DFT results

We ran r2SCAN on the point defect Ca_{Sr} in strontium digallide (P6/mmm) (1 in 8) and found that its density of states within about 0.4 eV of the Fermi level is 0.374 states/eV per atom. When the point defect Ga_{Zn} in ZnCuO2 (P3m1) (25% Ga) is calculated with LDA, the density of states within about 0.4 eV of the Fermi level is 0.557 states/eV per atom. We ran r2SCAN+D4 on CuO (P42/mmc) (under +1% of biaxial strain in the (001) plane) and found that its density of states within about 0.4 eV of the Fermi level is 0.569 states/eV per atom. When the neutral point defect v_{Si} (next to 1 Mo, 5 Si and 4 W) in ordered W0.5Mo0.5Si2 (P4/mmm) (24-atom cell) is calculated with WC, the density of states within about 0.4 eV of the Fermi level is 0.348 states/eV per atom.